Simulation summary

- boron nitride (space group F-43m), defect pair of a C-on-B substitution and a H interstitial, defect charge +1, point group C3v: RPBE at r2SCAN's lattice H–N bond length at the defect (96-site supercell, single k-point) 1.058 angstrom, hydrogen–nitrogen contact distance to the closest acceptor in front of the defect's H (supercell of 96 sites, single-k-point sampling) 2.024 angstrom, C–H bond length at the defect (96-site supercell, single k-point) 1.237 angstrom
- Si2N2O (space group Cmc21), P on Si's site next to interstitial H, charge -2, C1 symmetry: r2SCAN meta-GGA (remark: may depend on the cell's size and k-points) H–N bond length at the defect 1.070 angstrom, H···O distance from the defect H atom to the nearest acceptor it points toward 1.651 angstrom, total spin moment m_spin 0 Bohr magnetons
- β-silicon nitride, defect pair of an Al-on-Si substitution and a H interstitial, C1 geometry, q = 0: PBEsol at r2SCAN's lattice H–N bond length at the defect 1.086 angstrom, H···N distance from the defect H atom to the nearest acceptor it points toward 1.633 angstrom